When AlH(CH<sub>3</sub>)Br* on Al-terminated Al<sub>3</sub>Ti(110) is calculated with rev-vdW-DF2 (remark: this method missed its lab check), the adsorption energy (negative if bound) is -1.84 eV and the formation energy (against Al(s), HBr(g), CH4(g) and H2(g)) is -1.86 eV.

We ran HSE06 on r2SCAN geometries on an In atom (with a share of the trapped electrons; neighbours O at 2.13, 2.16, 2.26, 2.34 and 2.47 Å; nearest metal In at 2.96 Å; 3.86 Å from the defect) at an O vacancy holding one H (charge -1; as H on metal; the missing O was bonded to 3 In; nearest metals In at 1.9 Å, In at 2.0 Å, In at 2.2 Å, Zn at 3.0 Å and In at 3.1 Å) in amorphous form of InGaZnO<sub>4</sub> (remark: such values missed their lab check, which had only other elements; a learned potential made the glass; it may ionize in a larger cell; metals trap two of the electrons, and in HSE06 such forms are almost never as stable as charge +1) and found that its quadrupole coupling C_Q of ¹¹⁵In is -237 MHz and its field-gradient asymmetry η is 0.69.

When the reaction CH3CH* → CH3* + CH* on Ru(10-11) is calculated with optB88-vdW//rev-vdW-DF2 (remark: not checked against measurements), the reaction energy (each species adsorbed separately) is -0.82 eV.

When W incorporated on the Hf sublattice in baddeleyite-type HfO<sub>2</sub> (most stable geometry for each charge state) is calculated with DD-r2SCAN (remark: not checked against measurements), the transition level above valence band (+1/0) is 3.80 eV, the pressure coefficient of the transition level's height above the valence band (+1/0) is 17 meV/GPa and the pressure coefficient of the transition level's depth below the conduction band (+1/0) is -9 meV/GPa.

When an unsupported (100) nanosheet comprising 6 cationic layers of orthorhombic Pca21-Hf<sub>0.5</sub>Zr<sub>0.5</sub>O<sub>2</sub> (polar axis: c, ordering: alternate Hf and Zr planes, adsorbate loading per face: 2 HF per 26 Å²) is calculated with r2SCAN+rVV10 (remark: not checked against measurements), the polar displacement in the film's middle as a share of the bulk's (along the bulk's direction) is 100 %, the polar displacement of the cations relative to the anions in the film's middle (in-plane magnitude) is 0.288 Å and the polar displacement of the cations relative to the anions in the film's middle (toward the positive face) is 0.006 Å.

When the gas-phase reaction W(NtBu)2(NEt2)2 → W(NtBu)2(NEt2) + NEt2 is calculated with ωB97M(2)//PBE0-D3(BJ) (remark: not checked against measurements), the bond dissociation enthalpy at 298 K is 364.0 kJ/mol.

We ran r2SCAN (VASP) on Bi_Sb at the (111) intrinsic stacking fault in InSb (F-43m) (q = 0) (remark: not checked against measurements) and found that its segregation energy (on the site nearest the fault plane, negative if bound) is -0.003 eV and its segregation energy (on the lowest site near the fault, negative if bound) is -0.006 eV.

We ran r2SCAN on a Zn atom (neighbours O at 1.95, 1.99, 2.09, 2.13 and 2.43 Å; nearest metal Zn at 2.95 Å; 2.4 Å from the defect) at interstitial H (charge 0; as H on metal; nearest metals Zn at 1.8 Å, Zn at 2.4 Å, Ga at 2.7 Å, Ga at 2.8 Å and In at 3.3 Å) in amorphous indium gallium zinc oxide with an atomic ratio of In:Ga:Zn = 1:3:6 (remark: a learned potential made the glass; the structure isn't a minimum in HSE06; this form is never the stable one in HSE06) and found that its net s spin on the atom (in its PAW sphere) is -0.003 electrons, its net p spin on the atom (in its PAW sphere) is -0.002 electrons and its net d spin on the atom (in its PAW sphere) is 0.005 electrons.

We ran ωB97M-V//ωB97X-D3(BJ) on the gas-phase reaction between ScCl<sub>3</sub> and atomic H yielding ScCl<sub>2</sub> and HCl by abstraction (remark: this method missed its lab check on transition metals' reaction enthalpies) and found that its reaction enthalpy at 298 K is 55.3 kJ/mol, its Gibbs energy of reaction at 100 °C and 1 bar is 44.1 kJ/mol, its Gibbs energy of reaction at 200 °C and 1 bar is 41.4 kJ/mol, its Gibbs energy of reaction at 300 °C and 1 bar is 39.0 kJ/mol and its Gibbs energy of reaction at 400 °C and 1 bar is 36.8 kJ/mol.

We ran optB88-vdW//rev-vdW-DF2 on the reaction Nb(N(CH3)2)2* → Nb(N(CH3)2)* + N(CH3)2* on Si-terminated NbSi2(10-12) (remark: the same calculation in rev-vdW-DF2 missed its lab check) and found that its activation barrier from the adsorbed reactant is 0.57 eV.

We ran HSE06 ΔSCF on r2SCAN+rVV10 geometries on an F atom (in HF, which has no bond to the surface; bonded to H; accepting an H bond from N, donating an H bond to F) of reacted NF3 (split into N2 (with N from the slab, with no bond to the surface), 2 × F (on Si) and HF (with H from the slab, with no bond to the surface)) on a-Si<sub>3</sub>N<sub>4</sub> with 4.3 NH<sub>2</sub>/nm² and 4.3 NH/nm² (adsorbed at a surface density of 0.86 × 10¹⁴ per cm²) (remark: not checked against measurements; one small patch, and a learned potential made the glass; the surface is metastable, as it has a lower form; other products may be lower) and found that its core-level F 1s binding-energy shift (relative to F bonded to N in gaseous NF3) is -4.63 eV.

We ran RPBE//r2SCAN+rVV10 on the reaction Cl* + H* → HCl(g) (recombinative desorption; both atoms leave one Ge atom) with both atoms from the first of two neighbouring top atoms that aren't dimerised (GeH-Cl and GeH-H) on otherwise H-covered Si(001)-2×1, with its top two layers of Ge (slab model with a 2.36 nm² lateral cell) (remark: r2SCAN+rVV10 missed its lab check on barriers) and found that its activation barrier is 1.54 eV and its reverse barrier (from the adsorbed products) is 0.84 eV.

We ran PBEsol on HSE06 geometries on a Si dangling bond (backed by three C) (charge 0; spin moment 1 μB; 0.8 Å into the 4H-SiC from the interface; nearest its centre are Si at 0.0 Å, C at 1.8 Å and C at 1.9 Å) in a stack of SiO2 on 4H-SiC(11-20) (remark: atoms' shifts narrowly missed their lab check; one small model of the interface) and found that its initial-state Si 2p binding-energy shift caused by the defect (one atom 0.0 Å from the defect's centre) is 0.25 eV, its initial-state C 1s binding-energy shift caused by the defect (one atom 1.8 Å from the defect's centre) is 0.13 eV, its initial-state C 1s binding-energy shift caused by the defect (mean over 2 atoms 1.9 Å from the defect's centre) is 0.12 eV, its initial-state O 1s binding-energy shift caused by the defect (one atom 2.4 Å from the defect's centre) is -0.03 eV, its initial-state Si 2p binding-energy shift caused by the defect (one atom 2.7 Å from the defect's centre) is 0.01 eV and its initial-state Si 2p binding-energy shift caused by the defect (one atom 2.9 Å from the defect's centre) is 0.00 eV.

We ran r2SCAN-D4//ωB97X-D3(BJ) on the gas-phase dissociative electron attachment e⁻ + Ni(MeCp)F → Ni(MeCp)⁻ + F (remark: not checked against measurements; a ground state's spin is unsure) and found that its thermochemical threshold energy at 0 K is 4.70 eV.

We ran RPBE + a wind-force scattering model on the exchange of a solute Mg atom with a neighboring Cu vacancy in Cu (Fm-3m) (jump distance 2.53 Å, fractional displacement (0, 0.5, 0.5)) (remark: the same calculation in r2SCAN missed its lab check; the calculated sign isn't robust) and found that its electron-wind coefficient K, the wind's effective charge times the resistivity (negative if pushed along the electron flow) (current along the jump) is -8 μΩ cm.

We ran r2SCAN ΔSCF on r2SCAN+rVV10 geometries on a C atom (bonded to F and 2 C, and to Co of the surface) of intact adsorbed hexafluorobutadiene on bare (0001)-oriented cobalt surface (adsorbed at a surface density of 1.19 × 10¹⁴ per cm²) (remark: not checked against measurements) and found that its core-level C 1s binding-energy shift (relative to C bonded to 2 C and F in gaseous C4F6, after adding the adsorbate-free surface's work function) is -3.06 eV, its initial-state part of the C 1s shift (relative to C bonded to 2 C and F in gaseous C4F6, after adding the adsorbate-free surface's work function) is 0.55 eV and its final-state (screening) part of the C 1s shift (relative to C bonded to 2 C and F in gaseous C4F6, after adding the adsorbate-free surface's work function) is -3.61 eV.

We ran ωB97M-V/SMD//B3LYP-D4 with 12 explicit outer waters on the aqueous equilibrium [B(OH)4]⁻ + C6H6O2 ⇌ [B(C6H4O2)(OH)2]⁻ + 2 H2O (ligand, in any protonation state: catecholate) (remark: not checked against measurements, and ωB97M-V/SMD's mean absolute error on binding constants is 1.8 log units) and found that its log10 of the equilibrium constant at 25 °C is 4.4 and its standard Gibbs energy of reaction at 25 °C is -24.9 kJ/mol.

We ran transition-state theory on ωB97M-V//r2SCAN+rVV10 on the reaction O-H* + MoCp2H2 → O-MoH2(C5H5)* + CpH (MoCp2H2 = bis(cyclopentadienyl)dihydridomolybdenum) at a full inhibitor layer of acetic acid (bound by AcOH + OH* → C2H3O2* + H2O; 5.4 per nm²), less one molecule per cell, on amorphous Al<sub>2</sub>O<sub>3</sub> with 7.2×10¹⁴ OH/cm² (1.11 nm² slab cell, gas phase at 10 Pa) (remark: not checked against measurements; a higher saddle may lie on the way; an unconfirmed saddle; one patch of a glass that a learned potential made; the reference layer relaxed to a lower form; the separated products may be too high; the slab has a lower form; with estimated vibrations) and found that its log10 of the net rate per site in s⁻¹, ignoring competing reactions (150 °C) is -39.7, its log10 of the net rate per site in s⁻¹, ignoring competing reactions (250 °C) is -32.3 and its log10 of the net rate per site in s⁻¹, ignoring competing reactions (350 °C) is -27.2.

When Pt incorporated on the C sublattice in 4H-SiC (+2 charged defect on a quasi-cubic C site of the 4H lattice) is calculated with PBEsol (partly with r2SCAN force constants) + T-matrix (remark: not checked against measurements; the defect's scattering is probably a little low; a weak resonance can come from the cell's size; from a small supercell, whose images affect the defect strongly), the resonant phonon-scattering frequency is 1.8 THz.

When a stack of SiO2 on Si(001) under 1.5% biaxial compression (interface 2) is calculated with HISS (remark: one small model of the interface; the same calculation in HSE06 missed its lab check), the valence band offset (VBM of Si less that of amorphous SiO2) is 4.67 eV and the conduction band offset (CBM of amorphous SiO2 less that of Si) is 2.65 eV.

We ran rev-vdW-DF2 on CH<sub>3</sub>CH<sub>2</sub>CH<sub>2</sub>CH* → CH<sub>3</sub>CH<sub>2</sub>CH<sub>2</sub>C* + H* on Mo(110) (remark: not checked against measurements) and found that its reaction energy (each species adsorbed separately) is -0.67 eV.

We ran BEEF-vdW on rescaled rev-vdW-DF2 geometries on substitutional Sn at the W site 5.1 Å below the Si-terminated (112) surface of tetragonal WSi<sub>2</sub> (remark: the same calculation in rev-vdW-DF2 missed its lab check on pure metals) and found that its substitution energy (Sn taken from solid α-Sn, W returned to solid W) is 4.66 eV.

We ran r2SCAN+rVV10//rev-vdW-DF2 on Ir(acac)(CO)2 adsorbed on Ir(111) precovered with 7.4 O per nm² (1.61 nm² cell, acac: acetylacetonate) (remark: the same calculation in rev-vdW-DF2 missed its lab check on clean surfaces) and found that its adsorption energy (negative if bound) is -2.01 eV and its change in adsorption energy from the clean surface (positive if weaker) is 1.55 eV.

When substitutional Sn at the Rh site 0.2 Å below the Al/Rh-terminated RhAl(110) surface (Sn moves off-site on relaxation) is calculated with RPBE on rescaled rev-vdW-DF2 geometries (remark: the same calculation in rev-vdW-DF2 missed its lab check on pure metals), the substitution energy (Sn taken from solid α-Sn, Rh returned to solid Rh) is 1.28 eV and the segregation energy (from the like site 4.3 Å deep, negative if this site is favored) is -3.14 eV.

We ran rev-vdW-DF2 on an adlayer of ZrCp on Si-terminated ZrSi2(021) (axes c < a < b) (slab area 1.53 × 10⁻¹⁴ cm² per cell) (remark: not checked against measurements; lies above a mixture of thinner and denser layers in rev-vdW-DF2) and found that its mean formation energy per adsorbate (4.6 per nm², against Zr(s), CH4(g) and H2(g)) is 3.92 eV.

We ran r2SCAN+rVV10 on the reaction Y-O + H2O → Y-OH + H-O of one molecule with one Y-O bond in amorphous Y<sub>2</sub>O<sub>3</sub> network (at one 2.27 Å bond picked for a low product and as typical, with the attacked Y bonded to 7 O, and the leaving O to 4 Y at angles of 93°, 123° and 133° to the bond) (remark: a learned potential made the glass; other bonds change too) and found that its zero-point correction to the energy of the molecule beside the bond before it reacts (relative to the free gas and the empty glass) is 0.07 eV.

We ran r2SCAN on r2SCAN+rVV10 geometries on an Y_Hf + V_O complex at the (010)-plane 180° domain wall in Pca2₁ orthorhombic HfO<sub>2</sub> (sign change of the tetragonal order parameter at a locally Pbca wall, polar sheets in register, charge +1 defect at (x, y, z) = (0, 0, 0) and (0.25, -0.25, 0.25) of the nonpolar parent cell, 3-fold O site, one such defect every 53 Å² of wall) (remark: not checked against measurements; uncorrected for its images' field, which can attract the wall) and found that its binding energy to the wall (positive if they attract) is -0.031 eV and its size of its energy difference between the two domains is 0.235 eV.

We ran ωB97M-V//r2SCAN+rVV10 on the ligand transfer F* + Hacac → acac* + HF, which hands acac to a top Si atom (originally bonded to 3 O and 1 F) on amorphous SiO2 with 4.1 F per nm² (1.45 nm² cell) (remark: not checked against measurements; one patch of a glass that a learned potential made) and found that its adsorption energy before reaction (negative if bound) is -0.70 eV, its reaction energy (from the separated reactants to the separated products) is 0.33 eV, its reaction energy (from the separated reactants to the adsorbed products, before desorption) is 0.13 eV and its desorption energy of the gaseous product is 0.20 eV.

When gaseous PHMe (name: hydrido(methyl)phosphorus) is calculated with binary-encounter-Bethe (BEB) theory on Hartree-Fock orbitals with an ωB97M-V threshold (remark: not checked against measurements), the peak total electron-impact ionization cross section is 7.18 Å² and the electron energy at the peak of the ionization cross section is 64 eV.

We ran r2SCAN+rVV10 on r2SCAN geometries on an extra Cu atom in amorphous Nb2O5 (Fermi level at mid-gap) (remark: not checked against measurements; a learned potential made the glass) and found that its most stable charge state is 2 e.

We ran HSE06-D3(BJ)//r2SCAN+rVV10 on the etch step (*Si)2(*SiH)SiH + H2O2(g) → (*Si)2SiH(OH) + *SiH(OH) (H2O2 breaking the Si-Si dimer bond; biaxially strained by +2%) on Si(100)-(2×1), with one H on each dimer atom (1.23 nm² cell) (remark: not checked against measurements) and found that its reaction energy (from the separated reactants to the product) is -5.19 eV.

We ran r2SCAN-D4//ωB97X-D3(BJ) on the gas-phase EI fragmentation pathway AsCl<sub>2</sub>(SH) + e⁻ → [AsCl<sub>2</sub>]⁺ + SH + 2e⁻ (remark: not checked against measurements) and found that its thermochemical threshold energy at 0 K is 11.10 eV.